Computed values

## triclinic lead hafnium oxide PbHf$_2$O$_5$ [P$\bar{1}$, triclinic]
r2SCAN results
shear modulus: 51 GPa
Young's modulus: 133 GPa

## monoclinic Ca$_4$TeS$_3$ [P2$_1$/m, monoclinic]
r²SCAN+rVV10 results
shear modulus: 38 GPa
Young's modulus: 94 GPa

## tetragonal CsNa$_2$Ba$_2$H$_5$Cl$_2$ [I4/mmm, tetragonal]
r2SCAN results
shear modulus: 17 GPa
Young's modulus: 43 GPa

## trigonal Au$_2$Cd$_3$ intermetallic [P$\bar{3}$m1, trigonal]
r2SCAN results
shear modulus: 17 GPa
Young's modulus: 48 GPa

## cubic thorium silicide ThSi [Fm$\bar{3}$m, cubic]
PBEsol results
shear modulus: 42 GPa
Young's modulus: 110 GPa

## monoclinic AsPSe$_3$ [P2$_1$/c, monoclinic]
r²SCAN+D4 results
shear modulus: 11 GPa
Young's modulus: 27 GPa

## trigonal Na$_2$Mo$_6$Se$_3$S$_3$ [P$\bar{3}$, trigonal]
r²SCAN+rVV10 results
shear modulus: 24 GPa
Young's modulus: 62 GPa

## hexagonal niobium manganese silicide NbMnSi [P$\bar{6}$2m, hexagonal]
r2SCAN results
shear modulus: 109 GPa
Young's modulus: 266 GPa

## tetragonal ZrGeO$_4$ [I4$_1$/amd, tetragonal]
r2SCAN results
shear modulus: 89 GPa
Young's modulus: 235 GPa

## orthorhombic MoPo$_2$O$_7$ [Pmn2$_1$, orthorhombic]
r²SCAN+rVV10 results
shear modulus: 19 GPa
Young's modulus: 48 GPa

## Ti5Ga3 [P63/mcm]
r2SCAN results
shear modulus: 86 GPa
Young's modulus: 211 GPa

## Ba3Pd2 [P63/mmc]
r2SCAN results
shear modulus: 6 GPa
Young's modulus: 16 GPa

## rhombohedral lithium palladium fluoride LiPdF$_6$ [R$\bar{3}$, rhombohedral]
r²SCAN+rVV10 results
shear modulus: 24 GPa
Young's modulus: 58 GPa

## BaMg2Cl6 [P-31m]
r2SCAN results
shear modulus: 13 GPa
Young's modulus: 35 GPa

## tetragonal copper cadmium aluminum telluride CuCd$_2$AlTe$_4$ [I$\bar{4}$, tetragonal]
r²SCAN+rVV10 results
shear modulus: 19 GPa
Young's modulus: 51 GPa

## monoclinic NaAgMgSnO$_4$ [P2$_1$/c, monoclinic]
r²SCAN+rVV10 results
shear modulus: 45 GPa
Young's modulus: 120 GPa